Computed values

[r2SCAN] Cs₂SnBrCl₂I₃ [Cm] (remark: doubtful: it includes the strain energy of another functional's geometry): E_mix (ref. Cs₂SnCl₃I₃ and Cs₂SnBr₃I₃, both Fmm2) = 0.232 meV per atom